Computed values

Sr₂CaSe₃ in Cmcm, +3.38% shear strain between [001] and [010]; HSEsol; theoretical energy gap 2.52 eV